Computed values

We ran r2SCAN on Zr3Cu2Zn9 in Immm and found that its electric field gradient Vzz at Cu is -1.63 ×10²¹ V/m², its electric field gradient asymmetry η at the copper nucleus is 0.19, its magnitude of the Cu quadrupole coupling constant is 8.66 MHz and its highest-frequency Cu NQR line is 4.36 MHz.

When La2Pd2In in Cmmm is calculated with r2SCAN, the electric field gradient Vzz at La is -1.10 ×10²¹ V/m², the electric field gradient asymmetry η at the lanthanum nucleus is 0.41, the magnitude of the La quadrupole coupling constant is 5.47 MHz, the highest-frequency La NQR line is 1.15 MHz, the electric field gradient Vzz at Pd is -15.6 ×10²¹ V/m² and the electric field gradient asymmetry η at the palladium nucleus is 0.93.

We ran r2SCAN on Ca2Pt4Si3As in P-4m2 and found that its electric field gradient Vzz at Ca is 1.03 ×10²¹ V/m², its electric field gradient asymmetry η at the calcium nucleus is 0.80, its magnitude of the Ca quadrupole coupling constant is 1.01 MHz, its highest-frequency Ca NQR line is 0.202 MHz, its electric field gradient Vzz at As is -9.54 ×10²¹ V/m² and its electric field gradient asymmetry η at the arsenic nucleus is 0.00.

We ran r2SCAN on HfAg2Zn3 in P6/mmm and found that its electric field gradient Vzz at Zn is 2.36 ×10²¹ V/m², its electric field gradient asymmetry η at the zinc nucleus is 0.70, its magnitude of the Zn quadrupole coupling constant is 6.97 MHz and its highest-frequency Zn NQR line is 1.94 MHz.

We ran r2SCAN on BaNi3Sn2 in P6_3/mmc and found that its electric field gradient Vzz at Ba is -7.35 ×10²¹ V/m², its electric field gradient asymmetry η at the barium nucleus is 0.00, its magnitude of the Ba quadrupole coupling constant is 41.9 MHz, its highest-frequency Ba NQR line is 21.0 MHz, its electric field gradient Vzz at Sn is -2.23 ×10²¹ V/m² and its electric field gradient asymmetry η at the tin nucleus is 0.00.

When LaRhZn3 in P2_1/m is calculated with r2SCAN, the electric field gradient Vzz at La is 4.01 ×10²¹ V/m², the electric field gradient asymmetry η at the lanthanum nucleus is 0.41, the magnitude of the La quadrupole coupling constant is 20.0 MHz, the highest-frequency La NQR line is 4.21 MHz, the electric field gradient Vzz at Rh is 6.52 ×10²¹ V/m² and the electric field gradient asymmetry η at the rhodium nucleus is 0.32.

When LaCo6Ge6 in P6/mmm is calculated with r2SCAN, the electric field gradient Vzz at La is -5.78 ×10²¹ V/m², the electric field gradient asymmetry η at the lanthanum nucleus is 0.16, the magnitude of the La quadrupole coupling constant is 28.8 MHz, the highest-frequency La NQR line is 6.15 MHz, the electric field gradient Vzz at Co is -1.97 ×10²¹ V/m² and the electric field gradient asymmetry η at the cobalt nucleus is 0.13.

We ran r2SCAN on MoRu3 in P-6m2 and found that its electric field gradient Vzz at Mo is -1.83 ×10²¹ V/m², its electric field gradient asymmetry η at the molybdenum nucleus is 0.00, its magnitude of the Mo quadrupole coupling constant is 0.972 MHz and its highest-frequency Mo NQR line is 0.292 MHz.

We ran r2SCAN on Co5Si2B in I4/mcm and found that its electric field gradient Vzz at Si is 4.19 ×10²¹ V/m², its electric field gradient asymmetry η at the silicon nucleus is 0.15, its electric field gradient Vzz at B is 0.76 ×10²¹ V/m², its electric field gradient asymmetry η at the boron nucleus is 0.00, its magnitude of the B quadrupole coupling constant is 0.749 MHz and its highest-frequency B NQR line is 0.374 MHz.

We ran r2SCAN+rVV10 on Ca6GaSb2 in P-62m and found that its electric field gradient Vzz at Ga is -7.71 ×10²¹ V/m², its electric field gradient asymmetry η at the gallium nucleus is 0.00, its magnitude of the Ga quadrupole coupling constant is 31.9 MHz, its highest-frequency Ga NQR line is 15.9 MHz, its electric field gradient Vzz at Sb is 3.46 ×10²¹ V/m² and its electric field gradient asymmetry η at the antimony nucleus is 0.00.

When FrBiO2 in C2/c is calculated with r2SCAN+rVV10, the electric field gradient Vzz at Fr is 21.5 ×10²¹ V/m², the electric field gradient asymmetry η at the francium nucleus is 0.84, the electric field gradient Vzz at Bi is -64.1 ×10²¹ V/m², the electric field gradient asymmetry η at the bismuth nucleus is 0.87, the magnitude of the Bi quadrupole coupling constant is 654 MHz and the highest-frequency Bi NQR line is 102 MHz.

When hexagonal Bi2Ge2Te5 in P-3m1 is calculated with r2SCAN+rVV10, the electric field gradient Vzz at Bi is 2.92 ×10²¹ V/m², the electric field gradient asymmetry η at the bismuth nucleus is 0.00, the magnitude of the Bi quadrupole coupling constant is 29.8 MHz, the highest-frequency Bi NQR line is 4.97 MHz, the electric field gradient Vzz at Ge is 0.23 ×10²¹ V/m² and the electric field gradient asymmetry η at the germanium nucleus is 0.00.

We ran r2SCAN on Pd6CuAs in I4/mmm and found that its electric field gradient Vzz at Cu is -3.31 ×10²¹ V/m², its electric field gradient asymmetry η at the copper nucleus is 0.00, its magnitude of the Cu quadrupole coupling constant is 17.6 MHz, its highest-frequency Cu NQR line is 8.79 MHz, its electric field gradient Vzz at As is -2.28 ×10²¹ V/m² and its electric field gradient asymmetry η at the arsenic nucleus is 0.00.

When Mg16InAl12 in I-43m is calculated with r2SCAN, the electric field gradient Vzz at In is 0.00 ×10²¹ V/m², the electric field gradient Vzz at Al is 0.15 ×10²¹ V/m², the electric field gradient asymmetry η at the aluminum nucleus is 0.49, the magnitude of the Al quadrupole coupling constant is 0.526 MHz and the highest-frequency Al NQR line is 0.151 MHz.

When Sr6BiSb2As in P2_1/c is calculated with r2SCAN+rVV10, the electric field gradient Vzz at Bi is 24.0 ×10²¹ V/m², the electric field gradient asymmetry η at the bismuth nucleus is 0.59, the magnitude of the Bi quadrupole coupling constant is 244 MHz, the highest-frequency Bi NQR line is 39.5 MHz, the electric field gradient Vzz at Sb is -6.57 ×10²¹ V/m² and the electric field gradient asymmetry η at the antimony nucleus is 0.57.

When FeNiAs6 in C2/m is calculated with r2SCAN, the electric field gradient Vzz at Fe is -1.63 ×10²¹ V/m², the electric field gradient asymmetry η at the iron nucleus is 0.28, the electric field gradient Vzz at Ni is -2.35 ×10²¹ V/m², the electric field gradient asymmetry η at the nickel nucleus is 0.39, the magnitude of the Ni quadrupole coupling constant is 9.20 MHz and the highest-frequency Ni NQR line is 4.71 MHz.